Simulation summary

With r2SCAN+rVV10, we obtain for a surface N atom (bonded to 2 H and Si, and to Zr of the adsorbate; 0.1 Å above the adsorbate-free surface's top heavy atom) beside the adsorbed product of the step N-Zr(NEtMe)3* + NH3 → N-Zr(NH2)(NEtMe)2* + HNEtMe (earlier: Zr(NEtMe)4 binds at N-H and loses NEtMe as HNEtMe) on β-Si3N4(0001) with 6.0 NH2 and 6.0 NH per nm² (coverage 0.67 per nm²) (remark: the product may have lower forms) a shortest N–H bond of 1.01 angstrom, a maximum bond distance r_max(N–H) of 1.02 angstrom, a N–Si bond length of 1.76 angstrom and a N–Zr(ads) bond length of 2.61 angstrom.
Calculations on an N atom (bonded to 3 H, and to Hf of the surface; donating an H bond to F) of intact adsorbed NH3 on am-HfO2 with a surface F concentration of 6.7 at./nm² (at a coverage of 0.84/nm²) with r2SCAN+rVV10 (remark: one small patch, and a learned potential made the glass; the surface is metastable, as it has a lower form; a bond of the surface opens) yield a shortest N–H bond of 1.01 angstrom, a maximum bond distance r_max(N–H) of 1.02 angstrom, a d(N–Hf_surf) of 2.33 angstrom, a H···F hydrogen-bond length (as donor) of 2.03 angstrom and a height z (z = 0 at the top heavy atom of the adsorbate-free surface) of -0.4 angstrom.
Calculations on an N atom (bonded to 2 H and C, and to Si of the surface) of intact adsorbed aniline on unterminated 4H-SiC(11-20) surface (at a coverage of 0.93/nm²) with r2SCAN+rVV10 yield a shortest N–H bond of 1.02 angstrom, a maximum bond distance r_max(N–H) of 1.04 angstrom, a N–C bond length of 1.55 angstrom, a d(N–Si_surf) of 1.98 angstrom and a height z (z = 0 at the top heavy atom of the adsorbate-free surface) of 1.3 angstrom.